LuAl<sub>2</sub>B<sub>6</sub> [P6/mmm] | PBEsol | magnetic moment 0.00 μB per atom
NaCa2ScO4 [Fmm2] | r2SCAN | energy above competing phases 55 meV/atom